Calculated properties

Q: What does ωB97X-D3(BJ) give for the bimolecular gas-phase exchange CrO2Cl2 + SiH2Cl2 → CrH(O)2Cl + SiHCl3?
A: The Cr-Cl distance (reacting bond in the first reactant) is 2.11 Å, the Cr-Cl Mayer bond order (reacting bond in the first reactant) is 1.05, the Hirshfeld charge on the Cr in the first reactant is 0.70 e, the Si-H distance (reacting bond in the second reactant) is 1.47 Å, the Si-H Mayer bond order (reacting bond in the second reactant) is 0.94 and the Hirshfeld charge on the Si in the second reactant is 0.35 e.

Task: estimate the ωB97X-D3(BJ) result for the gas-phase protolysis CrO2Cl2 + (CH3)3CNH2 → CrO2((CH3)3CNH)Cl + HCl.
Answer: Cr-Cl distance (reacting bond in the first reactant) 2.11 Å, Cr-Cl Mayer bond order (reacting bond in the first reactant) 1.05, Hirshfeld charge on the Cr in the first reactant 0.70 e, H-N distance (reacting bond in the second reactant) 1.02 Å and H-N Mayer bond order (reacting bond in the second reactant) 0.99